First-principles data

1. Cu4Pt [C2/m]: DFT-r2SCAN density of states within about 0.2 eV of the Fermi level 0.313 states/eV per atom, Drude plasma energy (mean over directions) 6.653 eV, resistivity times mean free path, ρλ (mean over directions) 9.543 10⁻¹⁶ Ω m²
2. Nb4VRu [P4/mmm, #123]: DFT-PBEsol density of states within about 0.2 eV of the Fermi level 0.890 states/eV per atom, shear modulus (Hill average) 53.00 GPa, Young's modulus (Hill average) 146.6 GPa, elastic constant C11 298.2 GPa, elastic constant C12 181.1 GPa, elastic constant C13 151.5 GPa
3. Ti2NiB2 [P4/mbm, #127]: DFT-PBEsol density of states within about 0.2 eV of the Fermi level 0.650 states/eV per atom, shear modulus (Hill average) 160.1 GPa, Young's modulus (Hill average) 389.9 GPa, elastic constant C11 414.3 GPa, elastic constant C12 87.63 GPa, elastic constant C13 180.3 GPa
4. La2MgZnN [P4/mmm, #123]: HISS density of states within about 0.2 eV of the Fermi level 0.549 states/eV per atom
5. YSc2Pd3 [P4/mmm]: DFT-r2SCAN density of states within about 0.2 eV of the Fermi level 0.592 states/eV per atom, Drude plasma energy (mean over directions) 6.001 eV, Drude plasma energy (in the basal plane) 6.110 eV, Drude plasma energy (along c) 5.777 eV, resistivity times mean free path, ρλ (mean over directions) 9.246 10⁻¹⁶ Ω m², resistivity times mean free path, ρλ (in the basal plane) 9.149 10⁻¹⁶ Ω m²
6. Zr5Ir [Cmmm, #65], same cell size and shape as Nb5Ir: DFT-r2SCAN density of states within about 0.2 eV of the Fermi level 1.114 states/eV per atom
7. NiCu3 [Cmmm]: rSCAN density of states within about 0.2 eV of the Fermi level 0.502 states/eV per atom, mean Fermi velocity 4.945 10⁵ m/s
8. Sn5Si [P-62m, #189]: AM05 (remark: doubtful) density of states within about 0.2 eV of the Fermi level 0.476 states/eV per atom
9. Mo5Al [Cmmm], on the lattice of Ta5Al: DFT-PBEsol density of states within about 0.2 eV of the Fermi level 1.008 states/eV per atom
10. Co2N [Pnnm], +3.6% shear strain between [010] and [100]: LAK density of states within about 0.2 eV of the Fermi level 0.750 states/eV per atom
11. Cu3SnTe4 [I-42m, #121]: DFT-HSE06 density of states within about 0.2 eV of the Fermi level 0.365 states/eV per atom
12. TaSiGe [P3212, #153]: DFT-r2SCAN density of states within about 0.2 eV of the Fermi level 0.326 states/eV per atom